Calculated properties

crystal  symmetry  theory  net moment [μB/atom]
TaLiO2  P63/mmc, no. 194  PBE  0.00